{"compound": "KBC", "space_group": "P63/mmc", "method": "DFT-r2SCAN", "onset energy of strong light absorption (abs. coeff. 10/μm) [eV]": 1.319, "power reflection coefficient at 589 nm [%]": 27.75, "refractive index at 589 nm": 2.206, "extinction coefficient κ (λ = 589 nm)": 1.391, "refractive index at 193 nm": 1.984, "extinction coefficient κ (λ = 193 nm)": 0.910}
{"compound": "Cd2Zn5O7", "space_group": "R3m", "method": "PET-MAD-S 1.6 (machine-learned potential)", "lattice thermal conductivity (κxx + κyy + κzz)/3 at 300 K [W/m·K]": 12.61, "phonon thermal conductivity perpendicular to the c-axis at 300 K [W/m·K]": 15.46, "c-axis lattice thermal conductivity at 300 K [W/m·K]": 6.896, "Tr(κL)/3 at 300 K with zero isotopic mass variance [W/m·K]": 13.34}
{"compound": "L10 PtPd", "space_group": "P4/mmm", "method": "TPSS", "volume [Å^3/atom]": 15.1}
{"compound": "Ir2P2TeS", "space_group": "P2_1", "method": "DFT-HSE06", "mean Te–neighbor distance (4 nearest neighbors) [Å]": 2.520, "mean S–neighbor distance (4 nearest neighbors) [Å]": 2.435}
{"compound": "Cu2CdSiSTe2Se", "space_group": "Cm", "system": "+2.4% shear strain between [100] and [010]", "method": "DFT-r2SCAN", "lowest ω_opt(Γ) (< 0 if imaginary) [1/cm]": 43.99}
{"compound": "B1 CaSe", "system": "+0.5% uniaxial strain along [111]", "method": "PET-OMat-S (machine-learned potential)", "volume [Å^3/atom]": 26.6}
{"compound": "TiIr", "space_group": "Cmcm", "method": "PET-OMat-S (machine-learned potential)", "G_Hill [GPa]": 77.61, "polycrystalline Young's modulus (Hill) [GPa]": 207.9, "isotropic Poisson ratio (VRH)": 0.340, "longitudinal wave velocity of the polycrystalline aggregate [km s⁻¹]": 4.917, "polycrystalline transverse sound velocity [km s⁻¹]": 2.423, "Debye temperature ΘD from the average sound velocity [K]": 327.8}
{"compound": "TiSiO4", "space_group": "F-43m", "method": "v2-sregTM", "remark": "doubtful", "hole conductivity effective mass (directional harmonic mean) [m₀]": 1.633}
{"compound": "PtV2Si2", "space_group": "P4/mbm", "system": "on the lattice of PtNi2Si2", "method": "LDA (VWN)", "density of states within about 0.2 eV of the Fermi energy [states/eV per atom]": 0.800}
{"compound": "Sr2AlAsO6", "space_group": "Fm-3m", "method": "DFT-PBEsol", "ρ_calc [g/cm3]": 5.792, "average nearest-neighbor distance [Å]": 2.018, "cell length a [Å]": 7.536, "⟨d⟩ from the As site to its 6 NNs [Å]": 1.848}
{"compound": "SO2", "space_group": "Aea2", "method": "evGW0@r2SCAN", "calculated bandgap [eV]": 6.77}
{"compound": "SnSi2", "space_group": "I-4m2", "system": "at 4 GPa", "method": "DFT-r2SCAN", "change in cell volume [%]": -4.792}
{"compound": "HfThSi2O8", "space_group": "I-4m2", "method": "DFT-PBEsol", "static dielectric constant ε0": 13.2}
{"compound": "Sn2SiS2Se4", "space_group": "P3m1", "system": "at 2 GPa", "method": "optB88-vdW", "calculated direct band gap [eV]": 0.599}
{"compound": "TiIr7", "space_group": "Fm-3m", "system": "-2% biaxial strain in the (001) plane", "method": "DFT-r2SCAN", "lowest ω_opt(Γ) (< 0 if imaginary) [1/cm]": 101.1}
{"compound": "CsCl-type CaPd", "method": "PET-OMAD-S (machine-learned potential)", "B0 [GPa]": 60}
{"compound": "Sc2AlGaW2O12", "space_group": "P-3", "method": "DFT-HSE06", "calculated bandgap [eV]": 3.77}
{"compound": "Mo3Ni", "space_group": "Pm-3n", "method": "OFR2", "remark": "doubtful: it includes the strain energy of another functional's geometry", "ΔHf [eV/atom]": 0.04}
{"compound": "Cu2InAlS2Se2", "space_group": "C2", "method": "DFT-r2SCAN", "lowest ω_opt(Γ) (< 0 if imaginary) [1/cm]": 62.40}
{"compound": "V4ZnC2P", "space_group": "P-6m2", "method": "PET-OMAD-S (machine-learned potential)", "remark": "without LO-TO splitting", "highest-frequency Γ mode without LO–TO splitting [1/cm]": 701}
{"compound": "Sn4Ge3Pb2Si", "space_group": "R3m", "method": "DFT-PBEsol", "ΔHf [eV/atom]": 0.20}
{"compound": "Ru2IrZn6Pd3", "space_group": "Cmmm", "method": "DFT-r2SCAN", "density of states within about 0.4 eV of the Fermi energy [states/eV per atom]": 0.657, "ω_max(Γ) of the simulation cell [1/cm]": 236.6}
{"compound": "Na2AsF5", "space_group": "I4mm", "method": "DFT (LDA)", "volume [Å^3/atom]": 12.4}
{"compound": "V2W3C2N3", "space_group": "P-6m2", "method": "DFT-r2SCAN", "e-ph resistivity at 300 K (I ∥ ab) [μΩ·cm]": 51.69, "λ": 0.445, "300 K electron mean free path [nm]": 6.206}